Calculated properties

With rev-vdW-DF2, we obtain for the band of the rock of CH3 bonded to Si (mixed with the antisymmetric Si-C stretch of CH3 bonded to Si; the 2nd highest in wavenumber of 3 such; 2 modes per cell) at the reacting site after the step SiMe3(NMe2) → SiMe3* + NMe2* on bare buckled-dimer Si(100)-p(2×2) surface (in-plane cell area of 1.2 nm²) (remark: not checked against measurements; the product may have lower forms) an infrared intensity (per cell, field normal to the surface) of 1.6 km/mol.
With binary-encounter-Bethe (BEB) theory on G0W0 levels//ωB97X-D3(BJ), we obtain for gaseous Mg(iPr)2 (name: diisopropylmagnesium) (remark: not checked against measurements) an electron-impact ionization rate coefficient (Maxwellian electrons, kT = 2 eV) of 9.9e-16 m³/s, an electron-impact ionization rate coefficient (Maxwellian electrons, kT = 3 eV) of 6.5e-15 m³/s, an electron-impact ionization rate coefficient (Maxwellian electrons, kT = 5 eV) of 3.6e-14 m³/s and an electron-impact ionization rate coefficient (Maxwellian electrons, kT = 10 eV) of 1.7e-13 m³/s.
With DFT-r2SCAN, we obtain for self-trapped holes (a peroxide at charge +2) in amorphous In-Ga-Zn oxide (In:Ga:Zn = 1:1:2) (on atoms near (within a few Å) an O site at the VBM, original bonds O–Zn 1.95 Å, O–Zn 2.02 Å, O–In 2.12 Å, O–In 2.35 Å) (remark: a learned potential made the glass; not checked against measurements, and a related check on crystals missed; one site in one model) a transition level below conduction band (+2/0) of 1.43 eV and a transition level above valence band (+2/0) of 0.02 eV.
Calculations on the gas-phase protolysis Cu(P(CH3)3)Cp + HI → Cu(P(CH3)3)I + CpH with transition-state theory with Eckart tunneling on ωB97M-V//ωB97X-D3(BJ) (remark: this method missed its lab check on rates) yield a log10 of the reaction probability per collision (100 °C, high-pressure limit) of -6.3, a log10 of the reaction probability per collision (200 °C, high-pressure limit) of -6.0, a log10 of the reaction probability per collision (300 °C, high-pressure limit) of -5.7 and a log10 of the reaction probability per collision (400 °C, high-pressure limit) of -5.5.
With transition-state theory on HSE06-D3(BJ)//r2SCAN+rVV10 with a CCSD(T) cluster correction, we obtain for the reaction O-H* + Si2Cl6 → O-Si(SiCl3)Cl2* + HCl (first ligand exchange; SiCl3 = trichlorosilyl) on dried amorphous SiO2, with strained, exposed Si and 1.4 free OH per nm² (1.45 nm² cell) (remark: r2SCAN+rVV10 missed its lab check on barriers; may bind too strongly, as part of the slab is held; one patch of a glass that a learned potential made) a log10 of the rate constant of crossing the barrier in s⁻¹ (from the adsorbed state, 100 °C) of -2.5, a log10 of the rate constant of crossing the barrier in s⁻¹ (from the adsorbed state, 200 °C) of 0.4, a log10 of the rate constant of crossing the barrier in s⁻¹ (from the adsorbed state, 300 °C) of 2.3 and a log10 of the rate constant of crossing the barrier in s⁻¹ (from the adsorbed state, 400 °C) of 3.6.
With optB86b-vdW, we obtain for two WSSe layers sliding from AbA BcB to AbA CaC stacking, the top one Se-W-S and the bottom one S-W-Se from below (out-of-plane pressure of 4 GPa, stacking labeled bottom to top, anions in uppercase) (remark: the same calculation in r2SCAN+rVV10 missed its lab check; sensitive to the choice of valence shells) a width of a shear domain wall (Frenkel-Kontorova model) of 2.71 nm.
Calculations on an O atom (in Cl2HOSi; bonded to H and Si; donating an H bond to O) of the adsorbed product of the step O-SiCl3* + H2O → O-SiCl2(OH)* + HCl (earlier: SiCl4 binds at O-H and loses Cl as HCl) on non-crystalline InGaZnO$_{4}$ carrying 6.9 OH per nm² of surface (θ = 0.86 nm⁻²) with PBEsol ΔSCF on r2SCAN+rVV10 geometries (remark: its lab check passed, but had no case like this; one small patch, and a learned potential made the glass; the surface is metastable, as it has a lower form; the product may have lower forms) yield a core-level O 1s binding energy (from the vacuum level of the adsorbate-free surface, calibrated to one measured line) of 536.77 eV and a core-level O 1s binding-energy shift (relative to the substrate's own line) of 2.12 eV.
Calculations on an ordered monolayer of the alkyne C10H18 (R-C≡CH → RCC* + ½ H2, R = octyl) on clean Ag(111) single-crystal surface with rev-vdW-DF2 (remark: this kind of calculation missed its lab check) yield a packing density with the lowest energy per molecule (out of 3.97, 4.63 and 5.56) of 5.56 molecules/nm².
Calculations on the second transition state for Si-N bond cleavage in the silicon nitride cluster model Si(OH)$_{3}$-NH$_{2}$ by H$_{3}$PO$_{4}$ in water (6 further explicit waters, etchant at 1 mol/L, associative path; at this point: Si-N breaks) with ωB97M-V/SMD//B3LYP-D4 yield a Si-N Wiberg bond order (bond to the leaving group) of 0.17, an intrinsic atomic orbital charge on the central Si of 1.90 e and an intrinsic atomic orbital charge on the leaving N of -0.82 e.
With HSE06-D3(BJ)//r2SCAN+rVV10, we obtain for the reaction NH2* + N2H4 → NHNH2* + NH3 (surface group's replacement) on NH$_{2}$- and H-covered GaN(10$\bar{1}$0), each outermost Ga bearing one NH$_{2}$ and each outermost N one H (A = 0.99 nm² per surface cell) (remark: not checked against measurements) an adsorption energy before reaction (negative if bound) of -0.61 eV, a reaction energy (from the separated reactants to the separated products) of 0.01 eV, a reaction energy (from the separated reactants to the separated products, at the best site found) of -0.21 eV, a reaction energy (from the separated reactants to the adsorbed products, before desorption) of -0.40 eV and a desorption energy of the gaseous product of 0.41 eV.
With optB88-vdW//rev-vdW-DF2, we obtain for H adsorbed on the Ru(10$\bar{1}$5) surface with 1.8 preadsorbed EtCp ligands per nm² (in-plane cell area 1.69 nm²) (remark: the same calculation in rev-vdW-DF2 missed its lab check on clean surfaces) a formation energy (against H2(g)) of -0.60 eV.
With RPBE//rev-vdW-DF2, we obtain for the reaction ZrCpCl3* + SiI3* → ZrCpCl2* + SiClI3* on Si-terminated ZrSi2(021) (axes c < a < b) (remark: the saddle has no imaginary mode on a rigid slab; close to its periodic image, so may depend on the cell's size; a lower path, on which other bonds change too, may exist) an activation barrier from the separately adsorbed reactants of 1.30 eV.